First-principles data

Within MS-B86bl, Co3Ni4 (I4/mmm) (at 6 GPa) is found to have a DOS within ~0.2 eV of EF of 0.841 states/eV per atom, a spin polarization ratio near the Fermi energy of -67.38 % and a largest on-site spin moment of 1.810 Bohr magnetons. Within r2SCAN, AuW2Se4 (#227) (remark: doubtful: the cells may be in different spin or electronic states, so their differences needn't come from the stated change) is found to have a volume of 22 Å3/atom. Ga2Ti2Fe (#127) was studied in optB88-vdW, where its DOS within ~0.2 eV of EF equals 0.666 states/eV per atom, its spin polarization ratio near the Fermi energy equals 3.56 % and its largest on-site spin moment equals 1.654 Bohr magnetons. Within optB88-vdW, InAl2As3 (#36) (under uniaxial strain of -1.5% in the [001] direction) is found to have a calculated band gap of 1.2 eV. Within mBEEF, InNi2 (#227) is found to have a calculated band gap of 0.0 eV. WCr2PtC (P4/mmm) (+1% biaxial strain in the (001) plane, other dimensions held) was studied in r2SCAN, where its average nearest-neighbour interatomic distance equals 2.166 Å, its minimum first-shell distance around C equals 1.991 Å and its longest C–neighbour distance in the first coordination sphere equals 2.038 Å. AlPdLu (#62) (under uniaxial strain of +1.5% in the [001] direction) was studied in PBEsol, where its volume equals 19 Å3/atom. Os3Mo (#59) ((100) in-plane biaxial strain of +0.75%) was studied in PBEsol, where its calculated band gap equals 0.0 eV. Within PBEsol, Bi2CN2O2 (#164) is found to have an E_f of -0.6 eV per atom. Within HSE12s+SOC, NiLa (#194) is found to have a DOS within ~0.2 eV of EF of 0.727 states/eV per atom and an average band velocity magnitude at EF of 4.297 10⁵ m/s. SrO2 (#139) was studied in PBEsol (remark: doubtful), where its reciprocal of the direction-averaged inverse hole effective mass equals 2.348 m0. ZnCo2Hf2 (#71) was studied in PBEsol, where its volume equals 15 Å3/atom. Within r2SCAN, MgTlSbBr6 (#149) (P = 2 GPa) is found to have a conduction-band effective mass of 0.98 m0. Al3Ga2InAs6 (#156) (under uniaxial strain of -0.8% in the [11-20] direction) was studied in GFN1-xTB (tight binding), where its E_strain equals -2.344 meV atom⁻¹ and its axial stress under uniaxial loading (tensile positive) equals -0.120 GPa. K2N2Cl (#12) was studied in PET-OMAD-S (machine-learned potential), where its modulus of rigidity (Hill average) equals 11.08 GPa, its E_VRH equals 27.50 GPa, its ν_VRH equals 0.240, its polycrystalline longitudinal elastic wave velocity vl equals 4.008 km/s, its transverse sound velocity vt of the polycrystalline aggregate equals 2.343 km/s and its Debye temperature from elastic constants equals 270.8 K. Within HSE06+D3, C6H2Br2N2O (#19) (P = 2 GPa) is found to have a calculated band gap of 2.7 eV. Within DD-RSH-CAM, C6H8N2O2 (#14) is found to have a calculated band gap of 4.8 eV. SnAlNi (#216) was studied in PBEsol, where its K0 equals 116 GPa. Mo2CrC2 (#166) was studied in PBEsol, where its volume equals 11 Å3/atom. ZnNi4Hf (#216) was studied in r2SCAN, where its volume equals 12 Å3/atom. Co3MoSi4 (#146) was studied in LDA (VWN), where its DOS within ~0.2 eV of EF equals 0.738 states/eV per atom. ZnHg2Cd3Te6 (#8) ((001) in-plane biaxial strain of -3%) was studied in r2SCAN, where its E_strain equals 14.07 meV atom⁻¹ and its average in-plane normal stress (+ tensile, − compressive) equals -2.143 GPa. Co4RhHf5 (#123) was studied in LDA, where its DOS within ~0.2 eV of EF equals 0.996 states/eV per atom. Within r2SCAN, Ru3Ag3Co2 (#38) (remark: doubtful: it includes the strain energy of another functional's geometry) is found to have an E_f of 0.5 eV per atom.